DFT results

| compound | case | functional | remark | d(Co_ads–Si_surf), shortest [Å] | shortest bond from adsorbate Co to surface Co [Å] | Co–C bond distance in the adsorbate [Å] | C–O bond distance in the adsorbate [Å] |
|---|---|---|---|---|---|---|---|
| Co(CO) on Co/Si-terminated CoSi(100) with 8.5 preadsorbed SiCl per nm² | cell cross-section 1.17 nm^2 | rev-vdW-DF2 | the layer rearranges into a higher form than its reference, and a lower one may exist; the search may have missed a lower arrangement of the layer | 2.24 | 2.65 | 1.73 | 1.16 |